## calcite calcium carbonate
r²SCAN results
ρ: 2.71 g/cm³
cohesive energy Ec: 6.08 eV per atom
measured: density = 2.7 g/cm³ (calcite (Iceland spar), 290 K), cohesive energy = 2849.3 kJ/mol (298 K, enthalpy of atomisation at 298.15 K)

## IrBe4Al [F-43m]
r2SCAN+rVV10 results
ρ: 7.53 g/cm³
decomposition energy (negative if stable): -182 meV/atom
cohesive energy Ec: 5.10 eV per atom

## CaCu3Ga2Sb2O12 [Pn-3]
r²SCAN results
ρ: 6.45 g/cm³
decomposition energy (negative if stable): 32 meV/atom
cohesive energy Ec: 4.58 eV per atom

## NbB3 [C2/c]
r²SCAN results
ρ: 6.02 g/cm³
decomposition energy (negative if stable): 94 meV/atom
cohesive energy Ec: 6.77 eV per atom
DOS at EF: 0.21 per eV per atom

## Hg3Sb2As4 [C2/c]
r2SCAN+rVV10 results
ρ: 8.14 g/cm³
decomposition energy (negative if stable): 44 meV/atom
cohesive energy Ec: 2.19 eV per atom
DOS at EF: 0.13 per eV per atom

## YHf2N3 [C2/m]
r²SCAN results
ρ: 10.87 g/cm³
decomposition energy (negative if stable): 29 meV/atom
cohesive energy Ec: 7.13 eV per atom
DOS at EF: 0.23 per eV per atom

## calcium iodide (CaI2) [P-3m1]
r2SCAN+rVV10 results
ρ: 4.03 g/cm³
decomposition energy (negative if stable): -705 meV/atom
cohesive energy Ec: 3.54 eV per atom
measured: density = 3.96 g/cm³ (hexagonal), cohesive energy = 221.3 kcal/mol

## HgCdTe2 [R3m]
r²SCAN results
ρ: 6.67 g/cm³
decomposition energy (negative if stable): 4 meV/atom
cohesive energy Ec: 1.90 eV per atom

## CdIn2SnO6 [R3]
r²SCAN results
ρ: 7.19 g/cm³
decomposition energy (negative if stable): 22 meV/atom
cohesive energy Ec: 4.32 eV per atom

## KIn2Sb2 [C2/m]
r2SCAN+rVV10 results
ρ: 5.04 g/cm³
cohesive energy Ec: 2.70 eV per atom
DOS at EF: 0.17 per eV per atom

## PtSnTe [Pca21]
r2SCAN+rVV10 results
ρ: 10.59 g/cm³
decomposition energy (negative if stable): -100 meV/atom
cohesive energy Ec: 4.61 eV per atom

## HfZrCoAs [P21/m]
r²SCAN results
ρ: 9.63 g/cm³
decomposition energy (negative if stable): 71 meV/atom
DOS at EF: 0.57 per eV per atom

## La2SbTe3 [P-4m2]
r2SCAN+rVV10 results
ρ: 6.89 g/cm³
decomposition energy (negative if stable): -4 meV/atom
cohesive energy Ec: 4.70 eV per atom
DOS at EF: 0.14 per eV per atom

## K3Mn2O8 [R-3m]
r²SCAN results
ρ: 2.95 g/cm³
decomposition energy (negative if stable): -18 meV/atom
cohesive energy Ec: 4.17 eV per atom
DOS at EF: 0.49 per eV per atom

## Zr15NbO32 [P1]
r²SCAN results
ρ: 5.80 g/cm³
decomposition energy (negative if stable): 9 meV/atom
cohesive energy Ec: 7.48 eV per atom

## CaZn2P2 [P-3m1]
r2SCAN+rVV10 results
ρ: 4.12 g/cm³
decomposition energy (negative if stable): -105 meV/atom
cohesive energy Ec: 3.38 eV per atom

## Li2V6O13 [C2/m]
r²SCAN results
ρ: 3.80 g/cm³
decomposition energy (negative if stable): 51 meV/atom
cohesive energy Ec: 5.82 eV per atom
DOS at EF: 0.32 per eV per atom

## Sc4In2O9 [P-3c1]
r²SCAN results
ρ: 5.08 g/cm³
decomposition energy (negative if stable): 45 meV/atom
cohesive energy Ec: 6.24 eV per atom

## Li4F3 [P4/nmm]
r²SCAN results
ρ: 1.85 g/cm³
decomposition energy (negative if stable): 87 meV/atom
cohesive energy Ec: 3.91 eV per atom
DOS at EF: 0.07 per eV per atom

## Sc3Rh2Ga9 [Immm]
r²SCAN results
ρ: 7.02 g/cm³
decomposition energy (negative if stable): 20 meV/atom
cohesive energy Ec: 4.13 eV per atom
DOS at EF: 0.31 per eV per atom

## ordered Ta0.5Nb0.5ON [P21]
r²SCAN results
ρ: 8.64 g/cm³
decomposition energy (negative if stable): 0 meV/atom
cohesive energy Ec: 7.00 eV per atom

## Ti2Ni3Cu3 [Pmm2]
revTPSS results
ρ: 8.11 g/cm³
DOS at EF: 0.51 per eV per atom

## chalcopyrite magnesium germanium arsenide
r²SCAN results
ρ: 4.16 g/cm³
decomposition energy (negative if stable): 8 meV/atom
cohesive energy Ec: 3.19 eV per atom

## Fe4Co8Ga3Si [Pm-3m]
r²SCAN results
ρ: 8.58 g/cm³
decomposition energy (negative if stable): -3 meV/atom
cohesive energy Ec: 4.66 eV per atom
DOS at EF: 0.22 per eV per atom

## Ca3BN3 [P4/mmm]
r²SCAN results
ρ: 2.82 g/cm³
decomposition energy (negative if stable): -52 meV/atom
cohesive energy Ec: 5.10 eV per atom

## α-PbO2-type GeO2 [Pbcn]
r²SCAN results
ρ: 6.35 g/cm³
decomposition energy (negative if stable): 36 meV/atom
cohesive energy Ec: 4.97 eV per atom
measured: GeO2 (phase not stated): density = 4.228 g/cm³ (given as specific gravity), cohesive energy = 5.01 eV per atom (heats of formation)

## ordered RhIn0.75Ga0.25 [P4/mmm]
r²SCAN results
ρ: 10.90 g/cm³
decomposition energy (negative if stable): 6 meV/atom
cohesive energy Ec: 4.54 eV per atom
DOS at EF: 0.29 per eV per atom

## Ba2Sr2As2O [I4/mmm]
r²SCAN results
ρ: 4.92 g/cm³
decomposition energy (negative if stable): -59 meV/atom
cohesive energy Ec: 4.20 eV per atom

## Y3ZrN4 [Pm-3m]
r²SCAN results
ρ: 6.20 g/cm³
decomposition energy (negative if stable): 41 meV/atom
cohesive energy Ec: 6.58 eV per atom
DOS at EF: 0.14 per eV per atom

## LaRhS3 [Pnma]
r²SCAN results
ρ: 5.73 g/cm³
decomposition energy (negative if stable): 8 meV/atom
cohesive energy Ec: 5.21 eV per atom

## Cs2AgBiF6 [Fm-3m]
optB86b-vdW results
ρ: 5.62 g/cm³
decomposition energy (negative if stable): 20 meV/atom

## TaBeB [P-6m2]
r²SCAN results
ρ: 11.26 g/cm³
decomposition energy (negative if stable): -82 meV/atom
cohesive energy Ec: 6.71 eV per atom
DOS at EF: 0.06 per eV per atom